Calculated properties

compound; case; functional; remark; atomic s spin population ρ_s in the PAW sphere [electrons]; spin-up minus spin-down p occupancy of the atom's PAW sphere [electrons]; d contribution to the atomic spin moment inside the PAW sphere [electrons]
amorphous InGaZnO4 (cooled at 270 K/ps); "In atom (neighbours O at 2.03, 2.07, 2.11, 2.32 and 2.49 Å; nearest metal Zn at 3.14 Å; 4.53 Å from the defect) at an O vacancy (charge +1; the missing O was bonded to 1 In and 2 Zn; nearest metals Zn at 1.7 Å, In at 1.9 Å, Zn at 2.3 Å, In at 3.3 Å and Zn at 3.3 Å)"; r²SCAN; "a learned potential made the glass; it may ionize in a larger cell; this form is never the stable one in HSE06"; 0.002; 0.000; 0.000